Calculated properties

Pd20In4B3 [P-3m1], (10-11) surface / r2SCAN meta-GGA / γ_surf: 1.34 J m-2
C4GaV8 [C2/m, No. 12], (20-3) surface plane / r²SCAN+rVV10 / γ_surf: 2.71 J m-2
AlNbN2 [P63mc], (10-10) surface / r2SCAN meta-GGA / γ_surf: 2.19 J m-2
copper titanate [Imm2, No. 44], (001) surface plane / r²SCAN+U (remark: may be polar) / γ_surf: 1.04 J m-2
KBaHgS2F [Pmmn], (102) surface / r²SCAN+rVV10 / γ_surf: 0.36 J m-2
Pd3Al5 [R-3m], (10-11) surface / r2SCAN meta-GGA / γ_surf: 1.39 J m-2
alpha-quartz-type beryllium fluoride, (10-11) surface plane / r²SCAN+rVV10 / γ_surf: 0.91 J m-2
AsS6Ta3 [P6322, No. 182], (0001) surface plane / r²SCAN+rVV10 / γ_surf: 0.26 J m-2
B2CoNiVW [Pmn21, No. 31], (001) surface plane, without spin polarization / r2SCAN meta-GGA / γ_surf: 3.74 J m-2
KLiMgSbSe4Tl [R3m, No. 160], (0001) surface plane / r²SCAN+rVV10 / γ_surf: 0.30 J m-2
ZrW2O6 [P21/c], (010) surface / r2SCAN meta-GGA / γ_surf: 1.67 J m-2
Ac2GeMgO6 [R32, No. 155], (10-11) surface plane / r2SCAN meta-GGA / γ_surf: 1.21 J m-2
HfGe [Pnma], (110) surface / r2SCAN meta-GGA / γ_surf: 1.46 J m-2
AgNaO6Ta2 [C2/m, No. 12], (111) surface plane / r2SCAN meta-GGA / γ_surf: 0.72 J m-2
TiMo2B4 [Immm], (001) surface / r2SCAN meta-GGA / γ_surf: 3.24 J m-2
CuSi3Sr3Zn2 [Cmcm, No. 63], (001) surface plane / r2SCAN meta-GGA / γ_surf: 1.10 J m-2